Within r2SCAN+rVV10, Mg_5 cluster on the clean m-HfO2(-111) surface (lowest form found, unreacted with the surface) (remark: this method missed its lab check) is found to have an energy per atom relative to the bulk metal of 0.53 eV, a binding energy per atom against free atoms (positive if bound) of 1.28 eV and an energy to split into adsorbed clusters of 3 and 2 atoms of 0.52 eV.